Q: What does PBEsol give for LiCaSn in P63/mmc?
A: The volume is 26 Å³/atom.